DFT results

ordered Sn0.5Si0.5O2, slab cut parallel to the (010) plane, t_film ≈ 10 Å, surface ∥ parent {110}_tet, Se replacing the outermost O
functional: r2SCAN+D3(BJ)-ATM
density of states within about 0.2 eV of the Fermi level: 0.145 states/eV per atom